TlVO3 (space group Pbcm) / r2SCAN+rVV10 / hole mass in the heaviest direction 11.3 mₑ / holes' distance to the next band at their edge 0.36 eV / electrons' least distance to the next band, among the states near their edge 0.00 eV / holes' least distance to the next band, among the states near their edge 0.00 eV / distance from the electrons' edge to the other spin's 0.00 eV / distance from the holes' edge to the other spin's 0.00 eV
beta-cesium tin iodide / r2SCAN / hole mass in the heaviest direction 0.107 mₑ / holes' distance to the next band at their edge 1.42 eV